When gaseous Y(OH)3 (name: trihydroxoyttrium) is calculated with ωB97M-V//ωB97X-D3(BJ) (remark: a structure keeps a stray imaginary mode), the proportion of Y 5s character in the extra electron's orbital in the optimised anion structure is 44 %, the proportion of Y 4d character in the extra electron's orbital in the optimised anion structure is 15 %, the share of the attached electron's orbital in the relaxed anion not accounted for by the isolated atoms' occupied shells is 39 % and the rms radius of the added electron's orbital at the anion equilibrium geometry is 3.2 angstrom.
We ran ωB97M-V//ωB97X-D3(BJ) on gaseous Y(OMe)2 (name: dimethoxoyttrium) and found that its proportion of Y 5s character in the extra electron's orbital in the optimised anion structure is 70 %, its proportion of Y 4d character in the extra electron's orbital in the optimised anion structure is 11 %, its share of the attached electron's orbital in the relaxed anion not accounted for by the isolated atoms' occupied shells is 16 % and its rms radius of the added electron's orbital at the anion equilibrium geometry is 2.8 angstrom.
We ran ωB97M-V//ωB97X-D3(BJ) on gaseous YF2 (name: yttrium difluoride) and found that its proportion of Y 5s character in the extra electron's orbital in the optimised anion structure is 74 %, its proportion of Y 4d character in the extra electron's orbital in the optimised anion structure is 9 %, its share of the attached electron's orbital in the relaxed anion not accounted for by the isolated atoms' occupied shells is 16 % and its rms radius of the added electron's orbital at the anion equilibrium geometry is 2.6 angstrom.
When gaseous YOCl (name: chlorooxoyttrium) is calculated with ωB97M-V//ωB97X-D3(BJ), the proportion of Y 5s character in the extra electron's orbital in the optimised anion structure is 62 %, the proportion of Y 4d character in the extra electron's orbital in the optimised anion structure is 8 %, the share of the attached electron's orbital in the relaxed anion not accounted for by the isolated atoms' occupied shells is 26 % and the rms radius of the added electron's orbital at the anion equilibrium geometry is 2.6 angstrom.